First-principles data

Q: What does r²SCAN+rVV10 give for a surface N atom (bonded to 3 Ga, and to C of the adsorbate; level with the adsorbate-free surface's top heavy atom) beside intact adsorbed CO on bare GaN(10-10) (coverage 1.01 per nm²)?
A: The minimum N–Ga bond length is 1.92 Å, the d_max(N–Ga) is 2.23 Å and the substrate–adsorbate bond distance d(N–C) is 1.38 Å.